Simulation summary

| Compound | Case | Method | Remark | Spontaneous polarisation along c, taken as half the switched charge [μC/cm²] |
|---|---|---|---|---|
| wurtzite BeO with 50% Zn on the cation sublattice | zero stress, single Be<sub>24</sub>Zn<sub>24</sub>O<sub>48</sub> SQS, homogeneous polarization switching via the nonpolar h-BN-like phase | LDA | - | 103.7 |
| polar orthorhombic Hf<sub>0.5</sub>Zr<sub>0.5</sub>O<sub>2</sub> (space group Pca2₁) | (101) layer under equibiaxial strain of 0%, one Hf<sub>16</sub>Zr<sub>16</sub>O<sub>64</sub> special quasi-random cell, domain-wall-free switching with interchange of spacer and polar sublayers | PBEsol | not checked against measurements | 54.5 |
| (Ga, Gd)-codoped w-AlN with Ga on 12.5% and Gd on 12.5% of cation sites | zero stress, single Al<sub>36</sub>Ga<sub>6</sub>Gd<sub>6</sub>N<sub>48</sub> SQS, homogeneous polarization switching via the nonpolar h-BN-like phase | PBEsol | - | 124.7 |